Computed values

Within Meep, on r²SCAN, Ca3Gd2Bi3 (P63/mcm) is found to have a WGP ER (λ = 365 nm) of 28.7 dB and a WGP transmission T (λ = 365 nm) of 65 %.
Within Meep, on r²SCAN, indium nitride (F-43m) is found to have a WGP ER (λ = 365 nm) of 7.2 dB and a WGP transmission T (λ = 365 nm) of 81 %.
BaLaO (P4/nmm) was studied in Meep, on r²SCAN, where its WGP ER (λ = 365 nm) equals 4.8 dB and its WGP transmission T (λ = 365 nm) equals 50 %.
LaPd4Sb2 (P42/mnm) was studied in Meep, on r²SCAN, where its WGP ER (λ = 365 nm) equals 21.5 dB and its WGP transmission T (λ = 365 nm) equals 65 %.
Zr3AlN (Cmcm) was studied in Meep, on r²SCAN, where its WGP ER (λ = 365 nm) equals 27.5 dB and its WGP transmission T (λ = 365 nm) equals 65 %.
Within Meep, on r²SCAN+U, FeSbO4 (Cmmm) (gap: own, wavelength: 365, period: 100, width: 30, height: 150) is found to have a WGP ER (λ = 365 nm) of 7.2 dB and a WGP transmission T (λ = 365 nm) of 83 %.
Within Meep, on r²SCAN+rVV10, PdInSn2 (Cmce) is found to have a WGP ER (λ = 365 nm) of 27.5 dB and a WGP transmission T (λ = 365 nm) of 72 %.
Within Meep, on r²SCAN, Mn2Pt5Ga (Cmmm) is found to have a WGP ER (λ = 365 nm) of 29.5 dB and a WGP transmission T (λ = 365 nm) of 67 %.
V3GeN (Cmcm) was studied in Meep, on r²SCAN, where its WGP ER (λ = 365 nm) equals 27.2 dB and its WGP transmission T (λ = 365 nm) equals 65 %.
Within Meep, on r²SCAN, 3C-SrIrO3 is found to have a WGP ER (λ = 365 nm) of 9.4 dB and a WGP transmission T (λ = 365 nm) of 62 %.
LaNiTeO6 (C2) (gap: own, wavelength: 365, period: 100, width: 30, height: 150) was studied in Meep, on r²SCAN, where its WGP ER (λ = 365 nm) equals 4.4 dB and its WGP transmission T (λ = 365 nm) equals 84 %.
Sr10MnRu4O20 (I4/mmm) was studied in Meep, on r²SCAN, where its WGP ER (λ = 365 nm) equals 6.4 dB and its WGP transmission T (λ = 365 nm) equals 81 %.
HfZrTi10 (P-6m2) was studied in Meep, on r²SCAN, where its WGP ER (λ = 365 nm) equals 32.1 dB and its WGP transmission T (λ = 365 nm) equals 67 %.
Ti3Pd4 (R-3) was studied in Meep, on r²SCAN, where its WGP ER (λ = 365 nm) equals 42.0 dB and its WGP transmission T (λ = 365 nm) equals 62 %.
Within Meep, on r²SCAN, Sr2RuTaO6 (P4/mmm) is found to have a WGP ER (λ = 365 nm) of 7.0 dB and a WGP transmission T (λ = 365 nm) of 80 %.
Within Meep, on r²SCAN, C15 HfCo2 (Fd-3m) is found to have a WGP ER (λ = 365 nm) of 32.0 dB and a WGP transmission T (λ = 365 nm) of 69 %.
Within Meep, on r²SCAN, Fe2MnSi (Fm-3m) is found to have a WGP ER (λ = 365 nm) of 37.5 dB and a WGP transmission T (λ = 365 nm) of 67 %.
Within Meep, on r²SCAN, YPt2Al2 (P4/nmm) is found to have a WGP ER (λ = 365 nm) of 18.6 dB and a WGP transmission T (λ = 365 nm) of 65 %.
Zr2PSe2 (R-3m) was studied in Meep, on r²SCAN+rVV10, where its WGP ER (λ = 365 nm) equals 26.9 dB and its WGP transmission T (λ = 365 nm) equals 66 %.
Within Meep, on r²SCAN, tin ditelluride (R-3m) is found to have a WGP ER (λ = 365 nm) of 40.0 dB and a WGP transmission T (λ = 365 nm) of 63 %.
Sr3Ag4Ga4 (Immm) (gap: HSE06, wavelength: 365, period: 100, width: 30, height: 150) was studied in Meep, on r²SCAN, where its WGP ER (λ = 365 nm) equals 8.8 dB and its WGP transmission T (λ = 365 nm) equals 51 %.
iron cobaltite (Imma) was studied in Meep, on r²SCAN+U with the gap of HSE06, where its WGP ER (λ = 365 nm) equals 3.5 dB and its WGP transmission T (λ = 365 nm) equals 91 %.
K2Mg6Pb3 (P-62m) was studied in Meep, on r²SCAN, where its WGP ER (λ = 365 nm) equals 25.3 dB and its WGP transmission T (λ = 365 nm) equals 68 %.
Within Meep, on r²SCAN+U with the gap of HSE06, spinel MnRh2O4 is found to have a WGP ER (λ = 365 nm) of 6.0 dB and a WGP transmission T (λ = 365 nm) of 86 %.
Within Meep, on r²SCAN, Tb7Se8 (Fm-3m) is found to have a WGP ER (λ = 365 nm) of 8.0 dB and a WGP transmission T (λ = 365 nm) of 79 %.
Hf5C4N (Immm) was studied in Meep, on r²SCAN, where its WGP ER (λ = 365 nm) equals 22.0 dB and its WGP transmission T (λ = 365 nm) equals 67 %.
MnZnGa (P63/mmc) was studied in Meep, on r²SCAN+rVV10, where its WGP ER (λ = 365 nm) equals 31.8 dB and its WGP transmission T (λ = 365 nm) equals 67 %.
Within Meep, on r²SCAN, CrTi2Se4 (C2/m) is found to have a WGP ER (λ = 365 nm) of 20.0 dB and a WGP transmission T (λ = 365 nm) of 69 %.
Ba2Ag5Hg (Cmcm) was studied in Meep, on r²SCAN+rVV10, where its WGP ER (λ = 365 nm) equals 9.6 dB and its WGP transmission T (λ = 365 nm) equals 52 %.
LaSc4Cu5 (P4/mmm) was studied in Meep, on r²SCAN, where its WGP ER (λ = 365 nm) equals 22.6 dB and its WGP transmission T (λ = 365 nm) equals 65 %.
Ba3Mo2O7 (I4/mmm) was studied in Meep, on r²SCAN+U with the gap of HSE06, where its WGP ER (λ = 365 nm) equals 4.2 dB and its WGP transmission T (λ = 365 nm) equals 84 %.
ScNiSn (P-62m) was studied in Meep, on r²SCAN, where its WGP ER (λ = 365 nm) equals 33.9 dB and its WGP transmission T (λ = 365 nm) equals 66 %.